DFT results

Within r2SCAN+rVV10, (0001)-oriented wurtzite Al0.67Sc0.33N between short-circuited titanium-terminated TiN(111) electrodes (8 cation planes thick, ordered alloy with zigzag chains of the rarer cation, rock-salt TiN strained to fit the film, single domain, with 1/3 N added for each outermost cation at its top interface, at the bottom electrode) (remark: this method missed its lab check; the electrode is strained by up to 5.6%; an interface reacted; carriers spilled into the film in r2SCAN+rVV10, so barriers and fields reflect a pinned band edge, not the interface; includes any change in the interface's bonding) is found to have a change in the electron barrier on polarization switching (pointing away from the electrode minus toward it) of -1.15 eV, a change in the electron barrier on polarization switching (pointing away from the electrode minus toward it, scaled to a thick film) of -1.03 eV and an effective screening length of -0.043 Å. An In atom (bonded to 6 O; 3.99 Å from the defect) at an O vacancy holding one H (charge +1; as H on metal; the missing O was bonded to 3 In and 1 Zn; nearest metals In at 2.0 Å, Zn at 2.5 Å, In at 2.6 Å, In at 2.8 Å and In at 3.0 Å) in amorphous In-Zn oxide (In:Zn = 5:1) was studied in HSE06 on r2SCAN geometries (remark: such values missed their lab check, which had only other elements; a learned potential made the glass), where its quadrupole coupling C_Q of ¹¹⁵In equals -203 MHz. Within HISS, a Ga dangling bond (backed by three N) with Si in place of the Ga near the interface of SiO2 on the polar faces of Al0.25Ga0.75N (in Al0.25Ga0.75N, 0.6 Å from the metal-polar Al0.25Ga0.75N(0001)/SiO2 interface (no. 1)) (remark: one site in one model; its depth differs with its charge; a hybrid's energy for a metal is a doubtful reference; not checked against measurements) is found to have a passivation reaction energy (negative if exothermic) exchanging atoms with Si and α-Ga (Fermi level at mid-gap of Al0.25Ga0.75N) of -0.33 eV. the gas-phase reaction Ir(MeCp)(chd) → IrH(chd) + cyclo[C(CH2)CHCHCHCH] (chd: 1,3-cyclohexadiene) was studied in rev-vdW-DF2//PBE0-D3(BJ) (remark: not checked against measurements), where its reaction enthalpy at 298 K equals 334.4 kJ/mol. A Si atom (bonded to 3 O at 1.55 to 1.56 Å; 5.0 Å from the defect's centre; 1.7 Å into the amorphous SiO2 from the interface) at an O vacancy with added H (charge +3; 1.2 Å into the amorphous InGaZnO4 from the interface) in a stack of bilayer of a-SiO2 on top of a-InGaZnO4 was studied in PBEsol ΔSCF on HSE06 geometries (remark: atoms' shifts narrowly missed their lab check; one small model of the interface; includes a wider rearrangement of the stack; atoms move off their sites; the passivant doesn't stay bonded at the defect; a final state kept from drawing electrons into an empty level; the frozen core made Si's shifts 12% too large in test molecules), where its core-level Si 2p binding-energy shift (relative to the same atom without the defect) equals 2.13 eV, its initial-state part of the Si 2p shift (relative to the same atom without the defect) equals 2.14 eV and its final-state (screening) part of the Si 2p shift (relative to the same atom without the defect) equals -0.01 eV. Within RPBE//rev-vdW-DF2, the Ni(CH3N(CH3)CH2CHN(CH3)CH3)Cl2 adsorbate on the Ni(111) slab (remark: the same calculation in rev-vdW-DF2 missed its lab check; some starts fell apart, so it may be short-lived) is found to have a formation energy (against Ni(s), CH4(g), NH3(g), HCl(g) and H2(g)) of 7.03 eV. AlH2(acac) on Al/Ni-terminated NiAl(110) (acac: acetylacetonate) was studied in detailed balance with unit sticking on r2SCAN+rVV10//rev-vdW-DF2 (remark: the same calculation in rev-vdW-DF2 missed its lab check on binding energies), where its log10 of the desorption rate constant in s⁻¹ (200 °C) equals -6.9, its log10 of the desorption rate constant in s⁻¹ (300 °C) equals -2.6 and its log10 of the desorption rate constant in s⁻¹ (400 °C) equals 0.4. H2PO4⁻ attack on Zn(OH)(H2O)2–OZn(OH)(H2O)2 with Zn–O bond rupture in water (molecular model of indium, gallium, zinc or tin oxides such as IGZO or ITO) (with 3 extra explicit water molecules and 1 M etchant, route where the new group first attaches to the metal) was studied in PBE0-D3(BJ)/SMD//B3LYP-D4 (remark: this method missed its lab check; the metal has fewer neighbors than in many solids, so may react far more easily than its film; the metal may hold too few waters; ωB97M-V's barriers on metals are below measured ones; forms with a further bridge, which can be much lower, were left out), where its Gibbs energy barrier at 25 °C (largest rise from the reactants or any minimum reached first) equals 27.2 kJ/mol and its log10 of the Eyring rate per bond in s⁻¹ (25 °C, 1 mol/L of etchant) equals 8.0.